[r2SCAN meta-GGA] alumina (R-3c), α-Al2O3 structure type, compressed along [10-10] under uniaxial stress conditions: transverse strain (perpendicular to the load and to [-12-10], at 0.8% compressive strain) = 0.1 %, transverse strain (perpendicular to the load and to [-12-10], at 2% compressive strain) = 0.4 %, transverse strain (perpendicular to the load and to [-12-10], at 4% compressive strain) = 0.8 %, transverse strain (perpendicular to the load and to [-12-10], at 6% compressive strain) = 1.2 %, transverse strain (perpendicular to the load and to [-12-10], at 8% compressive strain) = 1.7 %, transverse strain (perpendicular to the load and to [-12-10], at 10% compressive strain) = 2.3 %
[DFT-LDA] 5-layer stack of WSe2 in AbA BcB CbC AcA CbC stacking, sites labeled bottom to top, uppercase for anions and lowercase for cations (remark: not checked against measurements; the LDA lacks long-range dispersion): interlayer binding energy (per interface) = 12.69 meV/Å²
[PBEsol on r²SCAN geometries] extra aluminum atom in phosphosilicate glass with a 1:8 P-to-Si ratio, charge 0 e, most stable site in each amorphous cell, cell-averaged (remark: not checked against measurements; the glass is a bond-switching model; charge or spin leaves the guest in some cells): solution energy (against bulk Al) = -0.99 eV, solution energy (against a free Al atom) = -4.80 eV
[r²SCAN+rVV10] XeF2 adsorbed on fluorinated monoclinic HfO2(001) with 7.6 bridging F per nm², coverage 0.95 × 10¹⁴ cm⁻², molecular state (remark: one of several forms of this termination; the surface is metastable, as it has a lower form; at best metastable, as a reacted form is lower in r2SCAN+rVV10): net Bader charge on the adsorbate = 0.04 e, vacuum level shift on adsorption = -0.64 eV
[BEEF-vdW on rescaled rev-vdW-DF2 geometries] Ru in place of one Si atom 2.3 Å below the Mo/Si-terminated tetragonal MoSi2(110) surface (remark: the same calculation in rev-vdW-DF2 missed its lab check on pure metals): substitution energy (Ru taken from solid Ru, Si returned to solid Si) = 2.37 eV, segregation energy (from the like site 4.5 Å deep, negative if this site is favored) = -0.76 eV
[r2SCAN meta-GGA] amorphous indium gallium zinc oxide with an atomic ratio of In:Ga:Zn = 2:1:3, In atom (neighbours O at 2.06, 2.10, 2.15, 2.18 and 2.21 Å; nearest metal Zn at 3.07 Å; 4.63 Å from the defect) at an O vacancy holding one H (charge 0; as H on metal; the missing O was bonded to 2 In and 2 Zn; nearest metals Zn at 1.9 Å, In at 2.0 Å, Zn at 2.0 Å, In at 2.5 Å and In at 3.5 Å) (remark: not checked against measurements; a learned potential made the glass; it may ionize in a larger cell; this method's Ga and In couplings were 30 to 70% too small in two measured radicals; the isotropic part lacks core polarization; this form is never the stable one in HSE06): isotropic ¹¹⁵In hyperfine coupling = 109 MHz, principal ¹¹⁵In hyperfine value (smallest in size) = 108 MHz, principal ¹¹⁵In hyperfine value (middle in size) = 109 MHz, principal ¹¹⁵In hyperfine value (largest in size) = 111 MHz
[HSE06 hybrid DFT] C dangling bond (backed by three Si, a C adatom on the hollow site) near the interface of SiO2 on the polar faces of 4H-SiC (model 3), 0.4 Å into the amorphous SiO2 from interface 1, the Si face (0001) of 4H-SiC against SiO2 (remark: one site in one model; this method missed its lab check): transition level above valence band of amorphous SiO2 (0/-1) = 4.67 eV, transition level below conduction band of amorphous SiO2 (0/-1) = 2.80 eV
[ωB97M-V/C-PCM//B3LYP-D4] the aqueous oxidation of the Ge-Ge bond of GeH2(GeH3)-GeH3 (a cluster model of germanium) by H2O2 with H3O⁺, 3 further explicit waters, etchant at 1 mol/L, its parts already together, one-step oxidation (remark: this method missed its lab check; probably too high, as this functional overestimates saddles with a long O-O bond): Gibbs energy of the transition state relative to the separated reactants (2 Ge-O bonds form, Ge-Ge breaks, O-O breaks and H transfer, 25 °C) = 143.4 kJ/mol
[HISS] O vacancy near the amorphous SiO2/amorphous InGaZnO4 interface, 0.1 Å deep in the a-SiO2 layer measured from interface 2, bonded to 2 In and 1 Si (remark: one site in one model; a nearby site is lower; a lower state of another sort isn't counted; the same calculation in HSE06 missed its lab check): effective correlation energy U (charge +1) = -1.19 eV
[B2GP-PLYP-D3(BJ)//ωB97X-D3(BJ)] removal of one chlorine atom from an isolated YCl3(PH3) molecule to leave YCl2(PH3) (remark: not checked against measurements): bond dissociation energy at 0 K = 5.83 eV
[PBE0-D3(BJ)//ωB97X-D3(BJ)] gaseous RuCpMe, name: (cyclopentadienyl)(methyl)ruthenium (remark: not checked against measurements; an electronic state is unsure): vertical electron affinity = 0.20 eV
[r²SCAN with half a core hole] amorphous In-Ga-Zn oxide (In:Ga:Zn = 1:1:4), O atom (neighbours Zn at 1.92 Å (which has 4 O), Zn at 1.95 Å (4 O), In at 2.15 Å (6 O); 2.3 Å from the defect) at an O vacancy (charge +2; the missing O was bonded to 2 In, 1 Ga and 1 Zn; nearest metals In at 1.9 Å, Zn at 2.0 Å, Ga at 2.4 Å, In at 2.6 Å and Zn at 3.2 Å) (remark: such values missed their lab check; a learned potential made the glass): shift of the onset of the O K-edge absorption (relative to the same atom without the defect) = 0.24 eV, shift of the centroid of the O K-edge absorption (relative to the same atom without the defect) = -0.32 eV
[HISS] V_O filled by one H in amorphous Ga-Zn-O, Ga:Zn = 2:1, mean over sites, EF = E_CBM, vs. ½O2 and ½H2 (remark: a learned potential made the glass; not checked against measurements; some of its traps are shallow in r2SCAN, and may ionise in a larger cell): formation energy (charge -1) = 4.39 eV
[HSE06 hybrid DFT] a Si dangling bond (backed by three Si) with added F near the interface of Al2O3 on Si(001), 0.9 Å into the Si from interface 1, the upper (001) face of Si against Al2O3 (remark: one site in one model; the site was built around H, so may be tight; a lower structure may be missing; the passivant also bonds to other atoms; not checked against measurements): binding energy (positive if bound) relative to interstitial F 8.0 Å into the Si (Fermi level at the VBM of Si) = 2.04 eV, binding energy (positive if bound) relative to interstitial F 8.0 Å into the Si (Fermi level at mid-gap of Si) = 2.65 eV, binding energy (positive if bound) relative to interstitial F 8.0 Å into the Si (Fermi level at the CBM of Si) = 2.08 eV
[r2SCAN meta-GGA] amorphous Ga2O3 (a-Ga2O3), Ga atom (neighbours O at 1.90, 1.92, 1.95 and 1.98 Å; H at 1.57 Å; nearest metal Ga at 2.83 Å; 1.57 Å from the defect) at interstitial H (charge -1; as H on metal; nearest metals Ga at 1.6 Å, Ga at 2.3 Å, Ga at 2.6 Å, Ga at 2.7 Å and Ga at 3.1 Å) (remark: such values missed their lab check; a learned potential made the glass; usually not the lowest form at this charge; includes a lasting rearrangement of the glass): quadrupole coupling C_Q of ⁷¹Ga = -25.7 MHz, field-gradient asymmetry η = 0.72
[LAK ΔSCF on r²SCAN geometries] In-Zn-O in the amorphous phase (In:Zn at. ratio 1:3), metal with a share of the trapped electrons at interstitial H (charge -1; with two electrons trapped on metals) (remark: not checked against measurements; a learned potential made the glass; without the cell's charged background, about 0.2 eV higher per unit of positive charge; most sites may ionize in a larger cell; some sites include a lasting rearrangement of the glass; most sites are probably less stable than at charge +1): core-level In 3d binding-energy shift (relative to its element's mean in the defect-free film, mean over 14 sites where that is In) = -0.51 eV, core-level In 3d binding-energy shift (relative to its element's mean in the defect-free film, lowest of 14 sites where that is In) = -0.90 eV, core-level In 3d binding-energy shift (relative to its element's mean in the defect-free film, highest of 14 sites where that is In) = -0.20 eV, core-level In 3d binding-energy shift (relative to its element's mean in the defect-free film, mean over the 4 sites where it's bonded to 3 O) = -0.62 eV, core-level In 3d binding-energy shift (relative to its element's mean in the defect-free film, mean over the 8 sites where it's bonded to 4 O) = -0.49 eV, core-level Zn 2p binding-energy shift (relative to its element's mean in the defect-free film, mean over 9 sites where that is Zn) = -0.40 eV
[RPBE//r²SCAN+rVV10] clean Co(0001) surface, reaction SiMe3(NMe2) → C5H14NSi* + H* (by C-H scission; SiMe3(NMe2) = (dimethylamino)trimethylsilane), cell footprint 0.84 nm² (remark: r2SCAN+rVV10 missed its lab check on barriers): activation barrier (from the adsorbed state) = 0.26 eV, transition-state energy (relative to the separated reactants) = 0.93 eV
[ωB97X-D3(BJ)] intermediate complex in the ligand exchange HfCl4 + AlI3 → HfCl3I + AlClI2 in the gas phase, singlet state, old and new bonds both present: Al-Cl distance (bond that the reaction forms) = 2.22 Å, Al-Cl Mayer bond order (bond that the reaction forms) = 0.77
[scalar-relativistic PBE0] pair of neutral Cr and Rh atoms in vacuum, lowest potential curve found, separated-atom asymptote set to zero (remark: not checked against measurements): interaction energy (2 Å apart) = -1.026 eV
[RPBE + harmonic transition-state theory on rescaled r²SCAN geometries and vibrations] Mo (Im-3m), C migration by the interstitial mechanism (remark: the same calculation in r2SCAN missed its lab check on diffusivities): log10 of the diffusivity in m²/s (100 °C) = -23.8, log10 of the diffusivity in m²/s (400 °C) = -16.1, log10 of the diffusivity in m²/s (800 °C) = -12.6, activation energy of diffusion (Arrhenius slope at 400 °C) = 1.27 eV, log10 of the diffusion prefactor D0 in m²/s (400 °C) = -6.6
[r²SCAN-D4/SMD//B3LYP-D4 with no outer waters] the aqueous conversion of [Hf(CH3O3S)(OH)3(H2O)2] (distorted octahedral, singlet, ligand bound by 1 sulfuryl O) to [Hf(CH3O3S)(OH)3(H2O)3] (capped octahedral, singlet, ligand bound by 1 sulfuryl O), balanced by liquid water; ligand, in any protonation state: methanesulfonate (remark: not checked against measurements): standard Gibbs energy change at 25 °C = 21.4 kJ/mol
[harmonic transition-state theory on rev-vdW-DF2] CH2NH2* → CHNH2* + H* on Al/Ir-terminated IrAl(110) (remark: this method missed its lab check on barriers): log10 of the forward rate constant in s⁻¹ (200 °C) = 7.9, log10 of the forward rate constant in s⁻¹ (300 °C) = 8.8, log10 of the forward rate constant in s⁻¹ (400 °C) = 9.3, log10 of the backward rate constant in s⁻¹ (300 °C, per site at unit coverages) = 4.0
[HSE06 on r²SCAN geometries] amorphous In-Ga-Zn oxide (In:Ga:Zn = 4:2:3), Zn atom (bonded to 4 O; 3.79 Å from the defect) at an O vacancy holding one H (charge +1; as H on metal; the missing O was bonded to 2 In and 2 Zn; nearest metals Zn at 1.8 Å, Zn at 1.9 Å, In at 2.0 Å, In at 2.6 Å and In at 3.7 Å) (remark: such values missed their lab check; a learned potential made the glass): quadrupole coupling C_Q of ⁶⁷Zn = 34.9 MHz
[r²SCAN+rVV10] α-cristobalite SiO2(101) with an Cl coverage of 4.9 nm⁻², etch step (*O)3SiCl + H2O(g) → (*O)3Si(OH) + HCl(g) (H2O replacing Cl), simulation cell with a 1.63 nm² cross-section parallel to the surface (remark: not checked against measurements): adsorption energy before reaction (negative if bound) = -0.29 eV, reaction energy (from the separated reactants to the separated products) = -0.20 eV, reaction energy (from the separated reactants to the adsorbed products, before desorption) = -0.46 eV, desorption energy of the gaseous product = 0.26 eV